Computed values

PBEsol ΔSCF on r2SCAN+rVV10 geometries predicts that a surface Si atom (bonded to 3 O, and to F of the adsorbate; level with the adsorbate-free surface's top heavy atom) beside adsorbed atomic F on a-SiO2 (4.1 OH/nm²) (coverage = 0.69/nm2) (remark: its lab check passed, but had no case like this; one small patch, and a learned potential made the glass; the surface is metastable, as it has a lower form; a bond of the surface opens) has a Si 2p3/2 BE (vs. E_vac of the adsorbate-free surface, one-point calibration to experiment) of 109.29 eV and an E_B(Si 2p3/2) − E_B(substrate Si 2p3/2) of 0.71 eV. PBEsol ΔSCF on r2SCAN+rVV10 geometries gives a surface Si atom (bonded to F and 3 Si, and to N of the adsorbate; 1.1 Å below the adsorbate-free surface's top heavy atom) beside intact adsorbed Ta(NMe2)5 on F/Si(100)-(2×1) (1 ML, one F per dimer atom) (coverage = 0.85/nm2) (remark: its lab check passed, but had no case like this; at best metastable, as a reacted form is lower) a Si 2p3/2 BE (vs. E_vac of the adsorbate-free surface, one-point calibration to experiment) of 106.78 eV and an E_B(Si 2p3/2) − E_B(substrate Si 2p3/2) of 1.14 eV.